{"compound": "CaAl2Si2", "space_group": "P-3m1", "system": "+3% biaxial strain in the (0001) plane", "method": "r²SCAN", "wavenumber of the lowest-lying optical phonon at the Brillouin zone centre (negative if imaginary) [cm⁻¹]": 115.1}
{"compound": "2H-germanium", "method": "PET-OMat-S (machine-learned potential)", "bulk modulus B0 [GPa]": 52, "expt.": "Ge (4-coordinated, Fd-3m): bulk modulus 75 GPa"}
{"compound": "As3 Mn4 Na4 P1", "space_group": "No. 25", "system": "ferromagnetic (100) sheets with alternating magnetization", "method": "DFT-LDA", "total magnetic moment per atom [Bohr magnetons per atom]": 0.00}
{"compound": "GeSiO4", "space_group": "P-421m", "method": "GGA-PBE", "formation enthalpy [eV per atom]": -2.09}
{"compound": "Al1 Ga1 N2", "space_group": "No. 156", "system": "P3m1 configuration, 50% heteroatomic pairs", "method": "HSE06@PBE", "computed energy band gap [eV]": 4.22}
{"compound": "Al1 B3 N4", "space_group": "No. 25", "method": "WC", "computed direct band gap [eV]": 2.830}
{"compound": "ScInN2", "space_group": "R-3m", "method": "GGA-PBEsol", "second-order elastic constant C13 [GPa]": 101.8, "second-order elastic constant C33 [GPa]": 358.8, "second-order elastic constant C44 [GPa]": 85.78}
{"compound": "Al2 O5 Sn1", "space_group": "No. 2", "system": "+0.8% isotropic strain within the (001) plane", "method": "GGA-PBE", "atomic volume [A^3/atom]": 11.1}